Calculations on an O atom (bonded to 3 In and 1 Ga at 2.00 to 2.41 Å) in amorphous In-Ga-Zn oxide (In:Ga:Zn = 10:1:1) (defect-free, quenched sample 2) with r²SCAN with semicore states (remark: such values missed their lab check; a learned potential made the glass) yield a nuclear quadrupole coupling constant C_Q of ¹⁷O of 2.70 MHz.
Calculations on an O atom (bonded to 3 In and 1 Ga at 1.93 to 2.31 Å) in amorphous InGaZnO4 (cooled at 270 K/ps) (defect-free, quenched sample 8) with r²SCAN with semicore states (remark: such values missed their lab check; a learned potential made the glass) yield a nuclear quadrupole coupling constant C_Q of ¹⁷O of -2.67 MHz.
With transition-state theory on r²SCAN+rVV10, we obtain for the reaction Mo(PhEt)2 → Mo(PhEt)* + PhEt (with further changes of bonds; Mo(PhEt)2 = bis(ethylbenzene)molybdenum) on Si(100)-(2×1), with one H on each dimer atom (1.18 nm² cell, gas at 10 Pa) (remark: this method missed its lab check on sticking probabilities; a lower path may exist; a structure isn't fully relaxed; from a constrained structure, not a true saddle; with estimated vibrations) a log10 of the reaction probability at 250 °C of -19.6.
With optB86b-vdW on r²SCAN geometries, we obtain for neutral V_Mo in molybdenum mononitride (MoN) (Pnma) (remark: not checked against measurements; the perfect host can distort, which makes this less sure) an E_f (bulk Mo reference) of 1.07 eV.
With r²SCAN+rVV10, we obtain for the etch step (*O)Si(OH)3 + HF(g) → *OH + SiF(OH)3(g) (HF breaking the last Si-O back bond; once the site has reacted with 2 H2O) on (101) surface of α-cristobalite SiO2 with a single-silanol density of 4.9 nm⁻² (1.63 nm² cell) a length of the newly formed O–H bond in the product of 0.97 angstrom.
Calculations on As on Si's site next to N on C's site in 4H-SiC (P63mc) (4H polytype, charge 0, Cs symmetry, atom: the defect's N, with 3 Si as neighbours) with PBEsol at r²SCAN's lattice yield an Einstein frequency along the stiffest axis (all other atoms fixed) of 776 cm-1.
With r2SCAN meta-GGA, we obtain for aluminum arsenide (AlAs) (F-43m) (in tension along [110], other stresses relaxed) a strain energy at 15% tensile strain of 143.6 meV/atom, a strain energy at 17.5% tensile strain of 185.9 meV/atom, a strain energy at 20% tensile strain of 230.8 meV/atom, a strain energy at 22.5% tensile strain of 277.3 meV/atom, a strain energy at 25% tensile strain of 324.5 meV/atom and a strain energy at 27.5% tensile strain of 371.4 meV/atom.
With B3LYP-D4/C-PCM, we obtain for the intermediate in the aqueous cleavage of the Si-O bond of SiH-O at a corner of the cage Si4O6, whose other corners bear H (a cluster model of hydrogen silsesquioxane) by F⁻ (3 further explicit waters, etchant at 1 mol/L, associative path; at this point: adduct) a Si–O distance to the leaving group of 1.872 angstrom, a new Si–F bond length of 1.707 angstrom and a bond angle between the newly attached and departing groups of 174 deg.
With PBEsol (partly with r²SCAN force constants) + T-matrix and Boltzmann transport, we obtain for O_As in cubic boron arsenide (F-43m) (charge -1, 2 unpaired electrons, O relaxed off the site, no free-carrier scattering) (remark: the same calculation in r2SCAN missed its lab check on dopants that give free carriers; leaves out scattering by the defect's spin or reorientation; from a small supercell, whose images affect the defect strongly) a defect concentration nd that lowers κL by 10% at room temperature of 4.3e+17 cm⁻³ and a defect concentration nd that lowers κL by 50% at room temperature of 4.3e+18 cm⁻³.
Calculations on a Zn atom (neighbours O at 1.83, 1.90 and 2.03 Å; H at 1.68 Å; nearest metal Zn at 2.71 Å; 1.68 Å from the defect) at interstitial H (charge 0; as H on metal; nearest metals Zn at 1.7 Å, Zn at 1.8 Å, Zn at 3.0 Å, Zn at 3.1 Å and Zn at 3.3 Å) in amorphous Ga-Zn oxide (Ga:Zn = 1:5) with r2SCAN meta-GGA (remark: a learned potential made the glass; the isotropic part lacks core polarization; this form is never the stable one in HSE06) yield a ⁶⁷Zn isotropic hyperfine parameter A_iso of -64.0 MHz, a smallest-magnitude ⁶⁷Zn A-tensor principal component of -51.0 MHz, a ⁶⁷Zn hyperfine coupling Ayy (intermediate-magnitude principal value) of -57.0 MHz and a principal ⁶⁷Zn HFCC (largest in magnitude) of -85.0 MHz.
Calculations on the reaction [CHO2]* + HfCl4 → Cl* + [CHO2]HfCl3* at a full inhibitor layer of HCOOH (bound by HCOOH → CHO2* + ½ H2; 7.4 per nm²) on clean W(110) surface (1.48 nm² cell, gas at 10 Pa) with transition-state theory on r²SCAN+rVV10 (remark: not checked against measurements; from a constrained structure, not a true saddle; the product can fall back, so it assumes a further step that takes 1 s; with estimated vibrations) yield a base-10 logarithm of the per-site net rate in s⁻¹ at 150 °C, assuming no competing reactions of -22.6, a base-10 logarithm of the per-site net rate in s⁻¹ at 250 °C, assuming no competing reactions of -18.2 and a base-10 logarithm of the per-site net rate in s⁻¹ at 350 °C, assuming no competing reactions of -16.7.
Calculations on the N_O-C_O associate in monoclinic zirconia (in its lowest form at each charge) with r2SCAN meta-GGA (remark: not checked against measurements) yield a defect relaxation volume in charge state +2 at EF = E_VBM of 1.5 Å3 and a relaxation volume in charge state +2 with the Fermi level at the conduction band minimum of 1.8 Å3.
Calculations on bis(cyclopentadienyl)ruthenium adsorbed on a full inhibitor layer of trimethoxy(propyl)silane (bound by Si(nPr)(OMe)3 → SiC5H13O2* + CH3O*; 1.7 per nm²), less one molecule per cell, on clean TiN(100) (1.78 nm² cell) with transition-state theory on rev-vdW-DF2//r²SCAN+rVV10 (remark: not checked against measurements; with estimated vibrations) yield an activation energy of non-dissociative desorption at 250 °C (Arrhenius) of 0.63 eV, a log10 of the rate coefficient for molecular desorption in s⁻¹ at 150 °C of 8.7, a log10 of the rate coefficient for molecular desorption in s⁻¹ at 250 °C of 10.2 and a log10 of the rate coefficient for molecular desorption in s⁻¹ at 350 °C of 11.1.
Calculations on an isolated pair of neutral Ca and La atoms (lowest electronic state found, relative to the separate atoms) with scalar-relativistic PBE0 (remark: not checked against measurements) yield an interatomic potential energy U(r) at r = 0.6 Å of 1039.8 eV, an interatomic potential energy U(r) at r = 0.7 Å of 618.7 eV, an interatomic potential energy U(r) at r = 0.8 Å of 394.2 eV, an interatomic potential energy U(r) at r = 0.9 Å of 263.4 eV, an interatomic potential energy U(r) at r = 1 Å of 178.2 eV and an interatomic potential energy U(r) at r = 1.1 Å of 119.1 eV.
Calculations on the Σ21 (541)[-111] symmetric tilt grain boundary in bcc Mo with r²SCAN + Landauer transport (remark: this method missed its lab check; may not be converged) yield a RA of 0.731 fΩ m², a mean electron reflectivity of 46.2 % and an area-normalized Landauer conductance of 0.6324 ×10¹⁵ S/m².
With HSE06 hybrid DFT, we obtain for H_ad on free-standing ML 2H-WS2 (remark: the same atoms are lower as another defect; such values missed their lab check) a (0/+) charge transition level above the VBM of 1.27 eV, a (0/+) charge transition level below the CBM of 1.09 eV and a vacuum-aligned ε(+1/0) of -4.84 eV.
Calculations on the surface reaction CHOH_ads → CH_ads + OH_ads at the Al/Ni-terminated (110) surface of NiAl with rev-vdW-DF2 yield a C-O separation at the saddle point for the dissociating bond of 1.89 angstrom, an abs(ν_imag) at the TS, rigid slab of 267 cm-1, a net adsorbate charge at the transition state from Bader analysis of -1.06 e and a zero-point vibrational energy correction to the forward reaction barrier of -0.06 eV.
Calculations on MoSi2-type PdTi2 (r2SCAN structure) with r²SCAN + Boltzmann transport with a constant mean free path (remark: this method missed its lab check; the bands' parts of the mean Hall coefficient nearly cancel, so unequal scattering could change even its sign) yield a low-field ordinary Hall constant at 295 K for a field applied along the a direction (positive if hole-like) of 0.617 ×10⁻¹⁰ m³/C, a weak-field ordinary Hall constant at 295 K for a c-axis field (positive if hole-like) of -0.287 ×10⁻¹⁰ m³/C and a direction-averaged ordinary low-field Hall coefficient RH at 295 K (negative for electrons) of 0.316 ×10⁻¹⁰ m³/C.
With rev-vdW-DF2, we obtain for AlH3F_ads → AlH2F_ads + H_ads on aluminum-terminated Al3Ta(110) (remark: this method missed its lab check; only an estimate, as no saddle converged; the top lies below the separated reactants or products) an Ea from the adsorbed reactant of -0.05 eV.
With r²SCAN+rVV10//rev-vdW-DF2, we obtain for the reaction Ru(dmbd)(CO)3* → Ru(CH3C(CH)C(CH2)CH3)(CO)3* + H* on Ru(0001) precovered with 10.1 H per nm² (1.59 nm² cell, dmbd: 2,3-dimethylbutadiene) (remark: the same calculation in rev-vdW-DF2 missed its lab check on clean surfaces' barriers; the search may have missed a lower arrangement of the layer) an Ea from the adsorbed reactant of 0.67 eV and a transition-state energy referenced to the vapor-phase reactant of -2.97 eV.
With RPBE//r²SCAN+rVV10, we obtain for the ligand transfer O* + SOCl2 → O-SOCl* + Cl*, which hands Cl to a top Cu atom (originally bonded to 1 O) on bare Cu2O(111) (1.24 nm² cell) (remark: not checked against measurements) an adsorption energy of the unreacted molecule (negative = exothermic) of 0.03 eV and an E(product) − E(separated reactants) of -1.46 eV.
Calculations on a bilayer of α-In2Se3 (fourfold side down) on α-In2Se3 (fourfold side up) midway between AcBbA BcCaB and AcBbA CaAbC stacking (sites lettered from the bottom, anions in capitals) with DFT-LDA (remark: not checked against measurements; a layer's own planes slip at some shifts, so it may keep its form only by symmetry) yield a total energy with respect to the AcBbA BcCaB configuration of 21.50 meV per unit cell and a distance from the top atomic plane of the lower layer to the bottom atomic plane of the upper layer of 3.046 angstrom.
With B2GP-PLYP-D3(BJ)//ωB97X-D3(BJ), we obtain for the gas-phase dissociative ionization e⁻ + RhF(CO)2 → RhF(CO) + CO⁺ + 2 e⁻ (remark: not checked against measurements; a ground state's spin is unsure) a thermochemical threshold Eth(0 K) of 16.09 eV.
With ωB97M-V/C-PCM//B3LYP-D4, we obtain for Ga–N bond oxidation in GaCl2(H2O)-NH2 (GaN cluster model) by aqueous Br2 (3 further explicit waters, etchant at 1 mol/L) (remark: this method missed its lab check; includes the metal's uptake of water; the metal may hold too few waters) a free energy of the pre-reaction complex with respect to the isolated reactants at 25 °C of 22.5 kJ mol⁻¹ and a G_rel of the product complex (25 °C, reference: infinitely separated reactants) of 14.0 kJ mol⁻¹.